DFT results

formula  space group  case  method  remark  liquid-phase diffusion constant ⟨D⟩ averaged over all atoms at the computed melting point, from DFT-MD [10⁻⁵ cm²/s]
rock-salt ZrN  -  temperature: melting, phases: both  ab initio molecular dynamics (r2SCAN, at a learned potential's melting point)  with its light atoms made heavier  8.8
titanium tungsten boride TiWB2  Amm2, No. 38  -  ab initio molecular dynamics (r2SCAN, at a learned potential's melting point)  with its light atoms made heavier  2.6